Q: What does r2SCAN give for PtLaGe (space group Imm2, orthorhombic)?
A: The V_zz at the Pt nucleus is 48.6 ×10²¹ V/m² and the EFG asymmetry (Pt) is 0.16.

Q: What does r2SCAN give for the 197Au nuclear gamma resonance (NGR) spectrum of AuBa (space group Cmcm, orthorhombic)?
A: The ΔE_Q(Au) is 1.07 mm/s, the V_zz at the Au nucleus is 9.43 ×10²¹ V/m² and the EFG asymmetry (Au) is 0.64.

Q: What does r2SCAN + spin-orbit coupling give for holes in CaBi2Te4 (space group R-3m) (remark: The undoped crystal's own electrons and holes change the coefficient by 10 μV/K or more up to 10¹⁸ per cm³ at 300 K, up to 10¹⁹ at 600 K and up to 10²⁰ at 900 K, and the second set's often at heavier doping and lower temperature too. Those values, of which some even have their sign reversed, hang on the gap, and on giving electrons and holes the same relaxation time. r2SCAN usually makes a gap too narrow. HSE06 gives these bands a gap of 0.16 eV)?
A: The peak relaxation-time-normalized power factor at 900 K is 13 ×10¹⁰ W/(m K² s).

Task: estimate the r2SCAN with HSE06 band edges result for Sn on InAlP2(001) (remark: this method failed a lab check: a barrier's change between two contacts on one III–V crystal; this method failed a lab check: a barrier's change between two nitrides or other such compounds on Si or Ge).
Answer: φ_Bn 0.83 eV

Q: What does r2SCAN shifted to the HSE06 gap give for ordered K₀.₅Na₀.₅O₂ (space group P2/c, monoclinic)?
A: The static refractive index n(0) is 1.55, the high-frequency dielectric constant is 2.40, the real refractive index (589 nm) is 1.66, the long-wavelength birefringence is 0.167, the birefringence at a wavelength of 589 nm is 0.232 and the E_onset (direct absorption, α = 1/μm) is 2.54 eV.

Task: estimate the r2SCAN result for CuIrHf₂ (space group P4/mmm, tetragonal).
Answer: unsigned quadrupole coupling constant (QCC) of Ir 347 MHz and highest pure quadrupole resonance frequency of iridium 173 MHz

Task: estimate the r2SCAN result for Pd₆RhNi (space group P4/mmm, tetragonal).
Answer: net magnetization 0.57 μ_B/atom

Task: estimate the r2SCAN+U shifted to the HSE06 gap result for V₂NaO₅ (space group Pmn2₁, orthorhombic).
Answer: theoretical maximum power conversion efficiency of a 0.5 μm thick solar cell from direct absorption 10.9 %

Task: estimate the r2SCAN with HSE06 band edges result for the Fe_Hf defect in Hf₄CaSr₃O₁₂ (space group Pm, monoclinic) (2c (0.49, 0.25, 0.97)).
Answer: (0/−1) thermodynamic transition level above the valence band edge 1.94 eV, (0/−1) thermodynamic transition level below the conduction band edge 3.97 eV, (−1/−2) thermodynamic transition level above the valence band edge 4.17 eV and (−1/−2) thermodynamic transition level below the conduction band edge 1.74 eV

Q: What does r2SCAN give for AuRu₂Hf₃ (space group P4/mmm, tetragonal)?
A: The V_zz at the Ru nucleus is 0.46 ×10²¹ V/m², the unsigned quadrupole coupling constant (QCC) of Ru is 5.14 MHz, the highest pure quadrupole resonance frequency of ruthenium is 1.54 MHz, the V_zz at the Au nucleus is 1.44 ×10²¹ V/m² and the EFG asymmetry (Au) is 0.00.

Task: estimate the r2SCAN result for Sn₄AuPd₃Ca₂ (space group P4̄m2, tetragonal).
Answer: V_zz at the Au nucleus 3.28 ×10²¹ V/m² and EFG asymmetry (Au) 0.00

Q: What does r2SCAN give for SrAg2SiSeS3 (space group P1)?
A: The single-axis rms displacement u_rms (Ag, 0 K) is 0.054 Å, the single-axis rms displacement u_rms (Sr, 0 K) is 0.051 Å, the single-axis rms displacement u_rms (Si, 0 K) is 0.049 Å, the single-axis rms displacement u_rms (Se, 0 K) is 0.046 Å and the single-axis rms displacement u_rms (S, 0 K) is 0.056 Å.

Task: estimate the HSE06 + spin-orbit coupling result for conduction electrons in gamma-Sr₂GeSe₄.
Answer: Seebeck coefficient S at T = 600 K and doping concentration 1e+21 cm⁻³ -27 μV/K

Q: What does r2SCAN + spin-orbit coupling give for V4As3 (space group C2/m)?
A: The magnetic anisotropy energy density is 0.15 MJ/m³ and the MAE is 0.025 meV per magnetic atom.

Task: estimate the r2SCAN result for Ta₂MgBa₃O₉ (space group P3̄m1, trigonal).
Answer: electron polaron effective mass 1.6 m_e

Q: What does HSE06 + spin-orbit coupling give for conduction electrons in Bi₂CaBa₂ (space group Cmc2₁, orthorhombic)?
A: The Seebeck coefficient S at room temperature and doping concentration 1e+18 cm⁻³ is -378 μV/K, the Seebeck coefficient S at room temperature and doping concentration 1e+19 cm⁻³ is -191 μV/K, the Seebeck coefficient S at room temperature and doping concentration 1e+20 cm⁻³ is -67 μV/K and the Seebeck coefficient S at room temperature and doping concentration 1e+21 cm⁻³ is -36 μV/K.

Q: What does HSE06 give for the Nb_Zr defect in Sn₂Zr₃Se₈ (space group C2/m, monoclinic) (site multiplicity 4, Wyckoff letter h, frac. coords 0 0.26 0.5)?
A: The (+1/0) thermodynamic transition level above the valence band edge is 0.46 eV, the (+1/0) thermodynamic transition level below the conduction band edge is 0.44 eV, the (0/−1) thermodynamic transition level above the valence band edge is 0.74 eV and the (0/−1) thermodynamic transition level below the conduction band edge is 0.15 eV.

Q: What does r2SCAN+rVV10 give for C₄H₄Li₂O₆ (space group C222₁, orthorhombic)?
A: The single-axis rms displacement u_rms (Li, 0 K) is 0.085 Å, the single-axis rms displacement u_rms (H, 0 K) is 0.126 Å, the single-axis rms displacement u_rms (C, 0 K) is 0.057 Å and the single-axis rms displacement u_rms (O, 0 K) is 0.068 Å.

Task: estimate the r2SCAN with HSE06 band edges result for Ca vacancy in CaTi2O5 (space group Pbam) (remark: further charges may be stable).
Answer: N_unpaired (q = 0) 0.00

Task: estimate the r2SCAN with HSE06 band edges result for N on O's site in CaSnO3 (space group R-3).
Answer: N_unpaired (q = +2) 1, N_unpaired (q = +1) 0.00, N_unpaired (q = 0) 1 and N_unpaired (q = -1) 0.00

Q: What does r2SCAN give for the 197Au nuclear gamma resonance (NGR) spectrum of Au₂RhSr₆N (space group P2₁/c, monoclinic)?
A: The ΔE_Q(Au) is 1.02 mm/s, the V_zz at the Au nucleus is 8.89 ×10²¹ V/m² and the EFG asymmetry (Au) is 0.73.

Q: What does r2SCAN give for Cu₂YCeO₂Se₂ (space group P4mm, tetragonal)?
A: The net magnetization is 0.12 μ_B/atom.

Q: What does HSE06 give for RhMnO₄ (space group Cmmm, orthorhombic)?
A: The calculated band gap is 0.45 eV.

Q: What does r2SCAN + spin-orbit coupling give for MnAlGe (space group Cm)?
A: The magnetic anisotropy energy density is 0.35 MJ/m³ and the MAE is 0.094 meV per magnetic atom.
As measured, MnAlGe (tetragonal, P4/nmm) has a magnetic anisotropy constant of 0.53 MJ/m³ (single crystal, 298 K, K1, easy axis c, magnetization curves).